{"formula": "AgMg₂InSe₄", "sg": "Pmn2₁", "case": "temperature: 300", "xc": "r²SCAN", "phonon thermal conductivity κ_ph in the direction where it is highest, from the Boltzmann equation with r2SCAN at room temperature [W/m-K]": 2.19, "isotope-pure κ_ph at room temperature, averaged over directions (BTE, r2SCAN) [W/m-K]": 2.01, "four-phonon scattering fraction for heat-carrying modes at room temperature from the Boltzmann transport equation with r2SCAN [%]": 22.5, "mean free path above which phonons carry half of the heat at room temperature (Boltzmann transport, r²SCAN) [nm]": 76.0, "a-axis lattice thermal conductivity at room temperature (r2SCAN, phonon BTE) [W/m-K]": 2.01, "b-axis lattice thermal conductivity at room temperature from the Boltzmann transport equation with r2SCAN [W/m-K]": 1.75}